Simulation summary

Q: What does BLYP give for cubic HfIrSn (F$\bar{4}$3m, No. 216) (remark: doubtful: it includes the strain energy of another functional's geometry)?
A: The total energy with respect to the P$\bar{6}$2m structure is -138.8 meV/atom.

Task: estimate the optB88-vdW result for orthorhombic Ca$_{2}$In (Cmcm, No. 63) (remark: doubtful: it includes the strain energy of another functional's geometry).
Answer: total energy with respect to the P$\bar{6}$2m structure 82.27 meV/atom